DFT results

amorphous In-Ga-Zn oxide (In:Ga:Zn = 2:1:1), O atom (bonded to 1 In, 1 Ga and 1 Zn at 1.82 to 2.06 Å), defect-free, quenched sample 7; r2SCAN with semicore states (remark: such values missed their lab check; a learned potential made the glass); ¹⁷O quadrupolar coupling constant C_Q 5.22 MHz